ordered Zr0.5Hf0.5NbN2 [No. 156] by DFT-HSE06 => E_form -1.48 eV/atom
Pb2Sn2Se2TeS [Cm] by DFT-HSE06 => hole effective mass (harmonic mean over directions) 0.113 m0, energy relative to the composition-weighted average of PbSnSeTe and PbSnSeS in their C2/m forms 4.154 meV/atom
Hf2MnN [No. 63] by DFT-HSE06 => calculated electronic band gap 0.00 eV
Ag3BiS4 [No. 121] by DFT (LDA) => DOS near EF (about ±0.2 eV) 0.486 states/eV per atom
Pb3MgS2Se2 [No. 166] by DFT-HSE06 => mean atomic volume 25.6 Å³/atom
ordered In0.75Ga0.25P0.5Sb0.5 [No. 5] by DFT-HSE06 => calculated electronic band gap 0.84 eV
Ga5B3P8 [R3m] by DFT-r2SCAN => lowest zone-centre optic mode frequency (negative when imaginary) 51.59 cm⁻¹, average κL at room temperature 28.63 W m-1 K-1, phonon thermal conductivity κph in the plane normal to c at room temperature 29.58 W m-1 K-1, lattice thermal conductivity in the c direction at room temperature 26.73 W m-1 K-1, isotopically pure lattice thermal conductivity κ_pure at room temperature, averaged over x, y and z 30.08 W m-1 K-1
ordered Sn0.125Ge0.125Si0.75 [No. 25], P = 2 GPa by DFT-PBEsol (remark: without LO-TO splitting) => highest-frequency Γ mode without LO–TO splitting 490 cm⁻¹
B2NP [No. 122], biaxially strained by -3.6% in the (001) plane by SevenNet-l3i5 (machine-learned potential) => mean atomic volume 8.1 Å³/atom
TaPt2 [No. 71] by HSEsol => calculated electronic band gap 0.00 eV
Nb5Mo3 [P4/mmm], -2% biaxial strain in the (100) plane by DFT-r2SCAN => lattice parameter c 12.75 angstrom, crystal density 9.425 g/cm^3, average nearest-neighbour interatomic distance 2.755 angstrom, d_min(Mo–first shell) 2.745 angstrom, maximum distance from Mo to its first-shell neighbors 2.781 angstrom, lattice strain perpendicular to the (100) planes 1.563 %
ZnTiIrGa [F-43m] by SCAN => mean atomic volume 14.0 Å³/atom
IO2F [Cc], +1% biaxial strain in the (010) plane by GW (G₀W₀@r2SCAN) => calculated electronic band gap 4.02 eV
ordered In0.5Ga0.5Sb0.75As0.25 [No. 5] by DFT-PBEsol => mean atomic volume 29.8 Å³/atom
BaMg [No. 123] by BLYP => calculated electronic band gap 0.00 eV
Co5Si [No. 10] by r2SCAN+rVV10 => calculated electronic band gap 0.00 eV
Mg5Sn3Se8 [No. 166] by DFT-HSE06 => calculated lowest direct bandgap 1.326 eV, hole effective mass (harmonic mean over directions) 0.529 m0
Ga3In2P4Sb [Imm2] by DFT-r2SCAN => mean atomic volume 24.0 Å³/atom
Hg2Al [No. 65] by DFT-r2SCAN => DOS near EF (about ±0.2 eV) 0.391 states/eV per atom
omega-phase niobium, ε = +3% along [1-100], all other strain components zero by PET-OMAD-S (machine-learned potential) => lowest zone-centre optic mode frequency (negative when imaginary) -168.6 cm⁻¹
NaCdCl3 [No. 221] by DFT-PBEsol => lowest zone-centre optic mode frequency (negative when imaginary) -92.44 cm⁻¹
MgCd2Be2Te5 [No. 119] by DFT-PBEsol => K0 46 GPa
ordered Mg0.5Cd0.5S [No. 122] by TPSS (remark: doubtful: it includes the strain energy of another functional's geometry) => E_form -1.05 eV/atom
Ga2S2Te [I41md], -3% uniaxial strain along [100] by DFT-r2SCAN => lowest zone-centre optic mode frequency (negative when imaginary) 54.83 cm⁻¹, one-third of the trace of the high-frequency dielectric tensor 5.932, directionally averaged long-wavelength refractive index 2.436